{"formula": "CsLaSnSe3", "sg": "No. 11", "xc": "DFT-HSE06", "theoretical E_g (direct) [eV]": 1.58, "theoretical band gap including spin-orbit coupling [eV]": 1.48, "theoretical minimum vertical band gap in the presence of SOC [eV]": 1.54}
{"formula": "Ca2TlN", "sg": "No. 63", "xc": "DFT-r2SCAN", "ε_2^inter(0.5 eV)": 51, "ε_2^inter(0.75 eV)": 15, "ε_2^inter(1 eV)": 6.3, "ε_2^inter(1.25 eV)": 5.5, "ε_2^inter(1.5 eV)": 8.0, "ε_2^inter(2 eV)": 8.1}
{"formula": "TlSrSeCl", "sg": "No. 160", "xc": "r²SCAN+rVV10", "in-plane (ab) hole effective mass [m0]": 1.8, "effective mass of holes in the c direction [m0]": 0.62}
{"formula": "Fr2BiCuBr6", "sg": "Fm-3m", "xc": "r²SCAN shifted to the HSE06 gap with spin–orbit coupling", "absorption coefficient at 589 nm from direct transitions [per μm]": 0.00, "ideal solar cell efficiency η (thickness L = 0.5 μm, direct absorption) [%]": 11.3}
{"formula": "Li3SbSe4", "sg": "No. 121", "xc": "DFT-r2SCAN", "r2SCAN band gap without spin-orbit coupling [eV]": 1.85}
{"formula": "HfZr2Pd4Sb4", "sg": "No. 6", "xc": "DFT-r2SCAN", "5s orbital population per Sb atom (occupied states)": 1.5, "centre of gravity of the occupied Sb 5s states with respect to the Fermi energy [eV]": -10.31, "5p orbital population per Sb atom (occupied states)": 3.6, "centre of gravity of the occupied Sb 5p states with respect to the Fermi energy [eV]": -3.72}
{"formula": "KRhTe2", "sg": "No. 164", "xc": "r²SCAN+rVV10", "in-plane (ab) hole effective mass [m0]": 1.3, "effective mass of holes in the c direction [m0]": 3.8}
{"formula": "MnPt2Au", "sg": "No. 123", "xc": "DFT-r2SCAN", "DOS(E_F) (with SOC) [per eV per atom]": 0.42}
{"formula": "LiIn2CrCl6", "sg": "No. 225", "xc": "DFT-HSE06", "theoretical energy band gap [eV]": 2.58}
{"formula": "Tl3InO3", "sg": "P21/m", "xc": "r²SCAN+rVV10", "inverse volume compressibility [GPa]": 27.5}
{"formula": "NaFePO4", "sg": "Pnma", "xc": "r²SCAN+U", "E_form [eV per atom]": -2.30}
{"formula": "CrO2", "sg": "No. 62", "xc": "r²SCAN+U", "3d orbital population per Cr atom (occupied states)": 3.9, "centre of gravity of the occupied Cr 3d states with respect to the Fermi energy [eV]": -3.19, "2p orbital population per O atom (occupied states)": 4.8, "centre of gravity of the occupied O 2p states with respect to the Fermi energy [eV]": -3.63}
{"formula": "LiCu2Si", "sg": "No. 225", "xc": "DFT-r2SCAN", "average net Bader charge per Li atom [e]": 0.84, "average net Bader charge per Cu atom [e]": -0.27, "average net Bader charge per Si atom [e]": -0.31}
{"formula": "CuSe", "sg": "F-43m", "xc": "DFT-r2SCAN", "Cu 3d partial density of states at the Fermi level per eV per Cu atom": 0.56, "Se 4p partial density of states at the Fermi level per eV per Se atom": 0.99}
{"formula": "Fe5W(PO4)6", "sg": "P1", "xc": "r²SCAN+U", "single-crystal elastic constant C45 [GPa]": -9.6, "single-crystal elastic constant C46 [GPa]": -1.0, "single-crystal elastic constant C56 [GPa]": 4.7}
{"formula": "Y2GaSn", "sg": "No. 38", "xc": "DFT-r2SCAN", "reflectance at 450 nm [%]": 41, "reflectance at 550 nm [%]": 43, "reflectance at 633 nm [%]": 42, "reflectance at 650 nm [%]": 42}
{"formula": "C22H24O8", "sg": "No. 2", "xc": "r²SCAN+rVV10", "m_e* (DOS) [m0]": 5.8, "CB effective density of states at room temperature [cm⁻³]": 3.5e+20, "E_CB2 − E_CB1 [eV]": 0.22, "m_h* [m0]": 6.8, "density-of-states mass m_d* for holes [m0]": 8.5, "N_v at room temperature [cm⁻³]": 6.2e+20}
{"formula": "Ti6VTe2", "sg": "No. 189", "xc": "DFT-r2SCAN", "ρλ along the worst axis [×10⁻¹⁶ Ω m²]": 58.3, "spin polarisation of the current [%]": 76}
{"formula": "Li2PbOsCl8", "sg": "No. 2", "xc": "r²SCAN+rVV10", "centroid of the occupied Cl 3p PDOS (E_VBM = 0) [eV]": -3.19}
{"formula": "CaRhGe", "sg": "No. 129", "xc": "DFT-r2SCAN", "ρλ along the worst axis [×10⁻¹⁶ Ω m²]": 19.5}
{"formula": "MnRh5In4", "sg": "No. 123", "xc": "DFT-r2SCAN", "net spin moment [μ_B/atom]": 0.47}
{"formula": "NiSn4", "sg": "P4/mmm", "xc": "DFT-r2SCAN", "mean Ni Bader volume [Å3]": 14.8, "mean Sn Bader volume [Å3]": 25.9}
{"formula": "Mg3ZnO4", "sg": "No. 65", "xc": "DFT-HSE06", "theoretical energy band gap [eV]": 5.29}
{"formula": "TaVP", "sg": "No. 62", "xc": "DFT-r2SCAN", "plasma frequency ω_p [eV]": 4.31, "square root of the mean-square Fermi velocity [×10⁵ m/s]": 4.21, "ρλ [×10⁻¹⁶ Ω m²]": 11.7, "min. plasma freq. [eV]": 3.97, "maximum plasma frequency [eV]": 4.91, "product of resistivity and electron mean free path along the most favourable axis [×10⁻¹⁶ Ω m²]": 9.22}